r2SCAN+rVV10 gives wurtzite CdTe in P6₃mc, No. 186 a rigidity modulus of 13 GPa and a Young's modulus of 35 GPa. As measured, CdTe (F-43m) has a shear modulus of 14.2 GPa. As measured, CdTe (zincblende, F-43m) has a Young's modulus of 37 GPa.
DFT-r2SCAN gives Ca2MgIrO6 in P21/c a rigidity modulus of 78 GPa and a Young's modulus of 200 GPa.
r2SCAN+rVV10 predicts that tetragonal CdBeSe₂ in I4̄2d, No. 122 has a rigidity modulus of 29 GPa and a Young's modulus of 77 GPa.
r2SCAN+rVV10 predicts that rhombohedral GdSbI₆ in R3, No. 146 has a rigidity modulus of 7 GPa and a Young's modulus of 18 GPa.
DFT-PBEsol predicts that orthorhombic Y₄HgS₂ in Cmcm, No. 63 has a rigidity modulus of 36 GPa and a Young's modulus of 93 GPa.
DFT-r2SCAN gives tetragonal MnCoGa in P4/nmm, No. 129 a rigidity modulus of 71 GPa and a Young's modulus of 181 GPa.
r2SCAN+rVV10 gives hexagonal La₅Bi₃ in P6₃/mcm, No. 193 a rigidity modulus of 28 GPa and a Young's modulus of 73 GPa.
DFT-r2SCAN predicts that Ti3Pd4Zn4 in Immm has a rigidity modulus of 46 GPa and a Young's modulus of 126 GPa.
r2SCAN+rVV10 gives orthorhombic PbCl₂ a rigidity modulus of 13 GPa and a Young's modulus of 34 GPa. In the lab, it shows a shear modulus of 10.24 GPa (orthorhombic, single crystal, 298 K, isotropic Hill average from single-crystal elastic constants, Brillouin scattering).
DFT-r2SCAN predicts that monoclinic TaNb₂C₃ in C2/m, No. 12 has a rigidity modulus of 220 GPa and a Young's modulus of 538 GPa.
DFT-r2SCAN gives tetragonal Ir₄ZnGa₃ in P4/mmm, No. 123 a rigidity modulus of 104 GPa and a Young's modulus of 273 GPa.
DFT-r2SCAN gives Sb2F7 in P21/m a rigidity modulus of 10 GPa and a Young's modulus of 26 GPa.